Computed values

[HSE06 on r²SCAN+rVV10 geometries] 2L WSSe (SeWS–SWSe, AbA BcB stacking), at -2% biaxial strain, sites lettered from the bottom, anions in capitals (remark: not checked against measurements): valence band splitting at the K point (top two bands) = 56 meV, V_top − V_bottom (mean electrostatic potential at each layer's atoms) = -51.5 mV